Simulation summary

Within r2SCAN meta-GGA, a free-standing 1.03 nm thick (110) film of PtAl in P213 (18 atomic layers, both faces Al-terminated and cut 0.65 Å above the next Al/Pt layer, 300 K, current along [001]) (remark: not checked against measurements) is found to have a Sharvin conductance per unit width of 5.00 G₀/nm, a G$_{ballistic}$/A of 0.375 ×10¹⁵ S/m², a ballistic conductance per unit area normalised by its bulk value of 1.85 and an electrical conductivity normalized to the bulk value for the same constant relaxation time of 1.48.
A freestanding (001) thin film (t = 1.71 nm) of tantalum monophosphide in I4$_1$md, no. 109 (non-symmetric slab, 12 layers of atoms with tantalum topmost, at 300 K, current parallel to the less resistive <100> axis in the film plane) was studied in r2SCAN meta-GGA (remark: not checked against measurements; magnetic here, unlike the bulk, perhaps spuriously; functionals differ widely on its moments), where its Sharvin conductance per unit width equals 7.19 G₀/nm, its G$_{ballistic}$/A equals 0.326 ×10¹⁵ S/m², its ballistic conductance per unit area normalised by its bulk value equals 6.38, its electrical conductivity normalized to the bulk value for the same constant relaxation time equals 4.63 and its ratio of majority-spin to total ballistic conductance equals 45 %.
A freestanding (100) thin film (t = 0.77 nm) of iridium in Fm$\bar{3}$m, no. 225 (slab of 4 atomic layers, ordered N adlayer (6.7 atoms/nm²) on the top surface, 300 K, transport along [011]) was studied in RPBE on rescaled r²SCAN geometries (remark: not checked against measurements), where its width-normalised ballistic conductance for a chemical potential shift of -0.2 eV equals 13.6 G₀/nm, its width-normalised ballistic conductance for a chemical potential shift of -0.1 eV equals 13.5 G₀/nm, its width-normalised ballistic conductance for a chemical potential shift of +0.1 eV equals 12.0 G₀/nm and its width-normalised ballistic conductance for a chemical potential shift of +0.2 eV equals 13.6 G₀/nm.
Within RPBE on rescaled r²SCAN geometries, a free-standing 0.67 nm thick (110) film of Rh in Fm-3m (5 atomic layers, 300 K, current along [001]) (remark: not checked against measurements; functionals differ widely on its moments) is found to have a width-normalised ballistic conductance for a chemical potential shift of -0.2 eV of 13.2 G₀/nm, a width-normalised ballistic conductance for a chemical potential shift of -0.1 eV of 13.1 G₀/nm, a width-normalised ballistic conductance for a chemical potential shift of +0.1 eV of 14.1 G₀/nm and a width-normalised ballistic conductance for a chemical potential shift of +0.2 eV of 15.2 G₀/nm.
A free-standing 0.43 nm thick (100) film of Mo2N in I41/amd (2 atomic layers, 300 K, current along [001]) was studied in RPBE on rescaled r²SCAN geometries (remark: not checked against measurements), where its width-normalised ballistic conductance for a chemical potential shift of -0.2 eV equals 4.24 G₀/nm, its width-normalised ballistic conductance for a chemical potential shift of -0.1 eV equals 5.29 G₀/nm, its width-normalised ballistic conductance for a chemical potential shift of +0.1 eV equals 5.11 G₀/nm and its width-normalised ballistic conductance for a chemical potential shift of +0.2 eV equals 4.82 G₀/nm.
Within PBEsol on rescaled r²SCAN geometries, a free-standing 0.71 nm thick (100) film of CoSi2 in Fm-3m (5 atomic layers, both faces Si-terminated, with 7.1 F atoms/nm² adsorbed in an ordered layer on the top face, 300 K, current along [011]) (remark: not checked against measurements) is found to have a Sharvin conductance per unit width of 6.70 G₀/nm, a G$_{ballistic}$/A of 0.733 ×10¹⁵ S/m², a ballistic conductance per unit area normalised by its bulk value of 0.911, an electrical conductivity normalized to the bulk value for the same constant relaxation time of 0.701 and a ballistic conductance normalized to the clean-film value in the same crystallographic direction of 0.988.
A freestanding (100) thin film (t = 0.95 nm) of molybdenum in Im$\bar{3}$m, no. 229 (conduction along [001] at 300 K, 6 atomic planes thick) was studied in r2SCAN meta-GGA (remark: not checked against measurements), where its Sharvin conductance per unit width equals 11.6 G₀/nm, its G$_{ballistic}$/A equals 0.950 ×10¹⁵ S/m², its ballistic conductance per unit area normalised by its bulk value equals 0.772 and its electrical conductivity normalized to the bulk value for the same constant relaxation time equals 0.426.
A freestanding (100) thin film (t = 0.45 nm) of rhodium aluminide in Pm$\bar{3}$m, no. 221 (3 atomic planes, both outermost planes Al, [011] transport at 300 K) was studied in r2SCAN meta-GGA (remark: not checked against measurements; the relaxation wasn't fully converged; magnetic here, unlike the bulk, perhaps spuriously; functionals differ widely on its moments), where its Sharvin conductance per unit width equals 5.29 G₀/nm, its G$_{ballistic}$/A equals 0.918 ×10¹⁵ S/m², its ballistic conductance per unit area normalised by its bulk value equals 2.23, its electrical conductivity normalized to the bulk value for the same constant relaxation time equals 1.91 and its ratio of majority-spin to total ballistic conductance equals 73 %.
A freestanding (110) thin film (t = 2.35 nm) of niobium metal in Im$\bar{3}$m, no. 229 (conduction along [1$\bar{1}$$\bar{1}$] at 300 K, 10 atomic planes thick) was studied in PBEsol on rescaled r²SCAN geometries (remark: not checked against measurements), where its Sharvin conductance per unit width equals 44.9 G₀/nm, its G$_{ballistic}$/A equals 1.50 ×10¹⁵ S/m², its ballistic conductance per unit area normalised by its bulk value equals 0.781 and its electrical conductivity normalized to the bulk value for the same constant relaxation time equals 0.646.
A freestanding (0001) thin film (t = 0.71 nm) of tungsten monocarbide in P$\bar{6}$m2, no. 187 (5 atomic planes, both outermost planes W, [1$\bar{1}$00] transport at 300 K) was studied in PBEsol on rescaled r²SCAN geometries (remark: not checked against measurements), where its Sharvin conductance per unit width equals 5.71 G₀/nm, its G$_{ballistic}$/A equals 0.626 ×10¹⁵ S/m², its ballistic conductance per unit area normalised by its bulk value equals 2.06 and its electrical conductivity normalized to the bulk value for the same constant relaxation time equals 1.99.
A freestanding (0001) thin film (t = 2.99 nm) of ruthenium metal in P6$_3$/mmc, no. 194 (conduction along [11$\bar{2}$0] at 300 K, 14 atomic planes thick) was studied in r2SCAN meta-GGA (remark: not checked against measurements), where its Sharvin conductance per unit width equals 58.0 G₀/nm, its G$_{ballistic}$/A equals 1.50 ×10¹⁵ S/m², its ballistic conductance per unit area normalised by its bulk value equals 1.03 and its electrical conductivity normalized to the bulk value for the same constant relaxation time equals 0.922.
A freestanding (110) thin film (t = 0.47 nm) of tantalum metal in Im$\bar{3}$m, no. 229 (conduction along [001] at 300 K, 2 atomic planes thick) was studied in PBEsol + non-self-consistent spin-orbit coupling on rescaled r²SCAN geometries (remark: not checked against measurements), where its width-normalised ballistic conductance for a chemical potential shift of -0.2 eV equals 13.3 G₀/nm, its width-normalised ballistic conductance for a chemical potential shift of -0.1 eV equals 13.8 G₀/nm, its width-normalised ballistic conductance for a chemical potential shift of +0.1 eV equals 12.4 G₀/nm and its width-normalised ballistic conductance for a chemical potential shift of +0.2 eV equals 10.9 G₀/nm.
Within RPBE on rescaled r²SCAN geometries, a freestanding (100) thin film (t = 0.66 nm) of cobalt monosilicide in P2$_1$3, no. 198 (12 atomic planes, top and bottom Co/Si-terminated and truncated 0.87 Å above the next Co/Si plane, ordered F adatoms on the top face at a coverage of 5.2 nm⁻², 300 K, in-plane transport along the less conducting <100> axis) (remark: not checked against measurements; functionals differ widely on its moments) is found to have a width-normalised ballistic conductance for a chemical potential shift of -0.2 eV of 2.23 G₀/nm, a width-normalised ballistic conductance for a chemical potential shift of -0.1 eV of 1.70 G₀/nm, a width-normalised ballistic conductance for a chemical potential shift of +0.1 eV of 2.62 G₀/nm and a width-normalised ballistic conductance for a chemical potential shift of +0.2 eV of 2.99 G₀/nm.
Within PBEsol + non-self-consistent spin-orbit coupling on rescaled r²SCAN geometries, a freestanding (001) thin film (t = 0.59 nm) of niobium monoarsenide in I4$_1$md, no. 109 (4 atomic layers thick, inequivalent surfaces, Nb-terminated top covered by an ordered nitrogen overlayer at 8.3 atoms nm⁻², T = 300 K, current ∥ the less conductive in-plane ⟨100⟩ axis) (remark: not checked against measurements) is found to have a width-normalised ballistic conductance for a chemical potential shift of -0.2 eV of 4.97 G₀/nm, a width-normalised ballistic conductance for a chemical potential shift of -0.1 eV of 5.76 G₀/nm, a width-normalised ballistic conductance for a chemical potential shift of +0.1 eV of 4.00 G₀/nm and a width-normalised ballistic conductance for a chemical potential shift of +0.2 eV of 3.27 G₀/nm.
A free-standing 0.83 nm thick (100) film of IrSi in Pnma (9 atomic layers, both faces Si-terminated and cut 1.00 Å above the next Ir layer, 300 K, current along [001]) was studied in r2SCAN meta-GGA (remark: not checked against measurements), where its width-normalised ballistic conductance for a chemical potential shift of -0.2 eV equals 6.68 G₀/nm, its width-normalised ballistic conductance for a chemical potential shift of -0.1 eV equals 6.08 G₀/nm, its width-normalised ballistic conductance for a chemical potential shift of +0.1 eV equals 5.99 G₀/nm and its width-normalised ballistic conductance for a chemical potential shift of +0.2 eV equals 5.99 G₀/nm.
Within RPBE on rescaled r²SCAN geometries, a free-standing 0.68 nm thick (110) film of MoSi2 in I4/mmm (3 atomic layers, with 5.6 H atoms/nm² adsorbed in an ordered layer on the top face, 300 K, current along [1-10]) (remark: not checked against measurements) is found to have a Sharvin conductance per unit width of 3.24 G₀/nm, a G$_{ballistic}$/A of 0.366 ×10¹⁵ S/m², a ballistic conductance per unit area normalised by its bulk value of 3.16, an electrical conductivity normalized to the bulk value for the same constant relaxation time of 2.01 and a ballistic conductance normalized to the clean-film value in the same crystallographic direction of 0.581.
A free-standing 2.34 nm thick (001) film of TiSi2 in Fddd (with a the shortest axis and c the longest, 11 atomic layers, 300 K, current along [100]) was studied in r2SCAN meta-GGA (remark: not checked against measurements), where its Sharvin conductance per unit width equals 15.3 G₀/nm, its G$_{ballistic}$/A equals 0.507 ×10¹⁵ S/m², its ballistic conductance per unit area normalised by its bulk value equals 0.758 and its electrical conductivity normalized to the bulk value for the same constant relaxation time equals 0.562.
A freestanding (101) thin film (t = 3 nm) of copper dialuminide in I4/mcm, no. 140 (atomic layers: 48, termination: Al on Cu (both faces), unrelaxed first interlayer spacing: 0.34 Å, temperature: 300 K, current direction: [010]) was studied in r2SCAN meta-GGA (remark: not checked against measurements), where its Sharvin conductance per unit width equals 22.1 G₀/nm, its G$_{ballistic}$/A equals 0.572 ×10¹⁵ S/m², its ballistic conductance per unit area normalised by its bulk value equals 0.617 and its electrical conductivity normalized to the bulk value for the same constant relaxation time equals 0.393.
A freestanding (110) thin film (t = 0.68 nm) of tungsten silicide in I4/mmm, no. 139 (slab of 3 atomic layers, ordered F adlayer (5.6 atoms/nm²) on the top surface, 300 K, transport along [1$\bar{1}$$\bar{1}$]) was studied in r2SCAN meta-GGA (remark: not checked against measurements; magnetic here, unlike the bulk, perhaps spuriously), where its Sharvin conductance per unit width equals 4.10 G₀/nm, its G$_{ballistic}$/A equals 0.466 ×10¹⁵ S/m², its ballistic conductance per unit area normalised by its bulk value equals 3.06, its electrical conductivity normalized to the bulk value for the same constant relaxation time equals 1.55, its ratio of majority-spin to total ballistic conductance equals 51 % and its ballistic conductance normalized to the clean-film value in the same crystallographic direction equals 0.579.
Within r2SCAN meta-GGA, a free-standing 0.21 nm thick (110) film of IrAl in Pm-3m (1 atomic layer, 300 K, current along [001]) (remark: not checked against measurements; magnetic here, unlike the bulk, perhaps spuriously) is found to have a Sharvin conductance per unit width of 3.93 G₀/nm, a G$_{ballistic}$/A of 1.44 ×10¹⁵ S/m², a ballistic conductance per unit area normalised by its bulk value of 4.46, an electrical conductivity normalized to the bulk value for the same constant relaxation time of 2.83 and a ratio of majority-spin to total ballistic conductance of 25 %.
A freestanding (111) thin film (t = 1.38 nm) of aluminium in Fm$\bar{3}$m, no. 225 (conduction along [1$\bar{2}$1] at 300 K, 6 atomic planes thick) was studied in RPBE on rescaled r²SCAN geometries (remark: not checked against measurements), where its Sharvin conductance per unit width equals 25.1 G₀/nm, its G$_{ballistic}$/A equals 1.38 ×10¹⁵ S/m², its ballistic conductance per unit area normalised by its bulk value equals 0.934 and its electrical conductivity normalized to the bulk value for the same constant relaxation time equals 0.778.
Within r2SCAN meta-GGA, a freestanding (100) thin film (t = 1.06 nm) of titanium mononitride in Fm$\bar{3}$m, no. 225 (conduction along [001] at 300 K, 5 atomic planes thick) (remark: not checked against measurements) is found to have a Sharvin conductance per unit width of 16.1 G₀/nm, a G$_{ballistic}$/A of 1.18 ×10¹⁵ S/m², a ballistic conductance per unit area normalised by its bulk value of 1.05 and an electrical conductivity normalized to the bulk value for the same constant relaxation time of 0.958.
A freestanding (110) thin film (t = 1.79 nm) of wolfram in Im$\bar{3}$m, no. 229 (conduction along [001] at 300 K, 8 atomic planes thick) was studied in r2SCAN meta-GGA (remark: not checked against measurements), where its width-normalised ballistic conductance for a chemical potential shift of -0.2 eV equals 22.5 G₀/nm, its width-normalised ballistic conductance for a chemical potential shift of -0.1 eV equals 23.3 G₀/nm, its width-normalised ballistic conductance for a chemical potential shift of +0.1 eV equals 26.5 G₀/nm and its width-normalised ballistic conductance for a chemical potential shift of +0.2 eV equals 28.2 G₀/nm.
A freestanding (110) thin film (t = 0.44 nm) of elemental silver in Fm$\bar{3}$m, no. 225 (conduction along [1$\bar{1}$0] at 300 K, 3 atomic planes thick) was studied in PBEsol on rescaled r²SCAN geometries (remark: not checked against measurements), where its width-normalised ballistic conductance for a chemical potential shift of -0.2 eV equals 5.48 G₀/nm, its width-normalised ballistic conductance for a chemical potential shift of -0.1 eV equals 5.58 G₀/nm, its width-normalised ballistic conductance for a chemical potential shift of +0.1 eV equals 5.75 G₀/nm and its width-normalised ballistic conductance for a chemical potential shift of +0.2 eV equals 5.84 G₀/nm.